Computed values

scalar-relativistic CCSD(T) gives a two-atom system of uncharged N and Br in free space (lowest state found, classical two-body scattering using the repulsive portion of V(R), COM collision energy) (remark: not checked against measurements) an elastic momentum-transfer cross section Qm at 100 eV of 2.52 Å² and an elastic momentum-transfer cross section Qm at 300 eV of 1.47 Å².
HSE06 on r²SCAN geometries gives a Zn atom (neighbours O at 1.96, 1.96 and 1.99 Å; nearest metal Zn at 2.95 Å; 1.91 Å from the defect) with the most spin in its sphere at an O vacancy (charge +1; the missing O was bonded to 2 Ga and 1 Zn; nearest metals Zn at 1.9 Å, Ga at 2.1 Å, Ga at 2.3 Å, Ga at 3.2 Å and Zn at 3.2 Å) in amorphous Ga-Zn oxide (Ga:Zn = 1:1) (remark: a learned potential made the glass; it may ionize in a larger cell; this form is never the stable one in HSE06) a Ns↑ − Ns↓ in the atom's PAW sphere of 0.098 electrons, a p-orbital spin population in the atom's PAW sphere of 0.055 electrons and a nd↑ − nd↓ in the atom's PAW sphere of -0.003 electrons.
scalar-relativistic r²SCAN gives an isolated pair of neutral Sn and I atoms (lowest electronic state found) an E_HOMO at R = 0.35 Å of -1.22 eV, an E_HOMO at R = 0.4 Å of -1.43 eV, an E_HOMO at R = 0.45 Å of -3.35 eV, an E_HOMO at R = 0.5 Å of -4.80 eV, an E_HOMO at R = 0.6 Å of -5.66 eV and an E_HOMO at R = 0.7 Å of -4.37 eV.
PBE0-D3(BJ) predicts that gaseous Si(nPr)F3 has a molecular dipole of 2.68 D, an ε_HOMO of -9.43 eV, a calculated energy difference between the LUMO and the HOMO of 9.11 eV, an E_ZPVE of 272.4 kJ mol⁻¹, an entropy at 298 K and standard pressure of 381 J/(mol K) and a harmonic IR peak position of the most intense band of 964 cm-1.
HSE06 on r²SCAN geometries predicts that an In atom (bonded to 6 O at 2.09 to 2.32 Å) in amorphous In-Zn oxide (In:Zn = 1:1) (defect-free, quenched sample 4) (remark: such values missed their lab check, which had only other elements; a learned potential made the glass) has a quadrupole coupling constant C_Q of ¹¹⁵In of -135 MHz.
DD-r²SCAN predicts that a substitutional palladium impurity at the hafnium site (PdHf) in monoclinic HfO2 (#14) (minimum-energy configuration at every charge state) (remark: not checked against measurements) has an acceptor level (0/1-) above Ev of 2.68 eV, a pressure derivative of the (0/-1) level position above the valence-band maximum of 33 meV/GPa and a pressure coefficient of the depth of the (0/-1) charge transition level below the conduction band edge of -26 meV/GPa.
r2SCAN predicts that interstitial Ir in β-Si3N4 (P63/m) (net spin 0 μB at charge -1 and 1 μB at charge -2) (remark: one charge is never the lowest (negative U); from an extrapolated curve; such barriers missed their lab check, and real ones can be far lower) has a ΔEb for e⁻ capture (Marcus), initial charge state -1 of 0.09 eV and a Marcus barrier for valence-band hole capture by the -2 charge state of 1.06 eV.
transition-state theory on optB88-vdW//r²SCAN+rVV10 predicts that tricarbonyl(2,3-dimethylbutadiene)ruthenium adsorbed on a full inhibitor layer of ethanol (bound by EtOH → C2H5O* + ½ H2; 6.7 per nm²), less one molecule per cell, on bare TiN(100) (1.78 nm² cell, gas at 10 Pa) (remark: not checked against measurements; its electronic state is in doubt; with estimated vibrations) has a lg θeq for molecular adsorption at 250 °C, with no reactions considered of -7.9.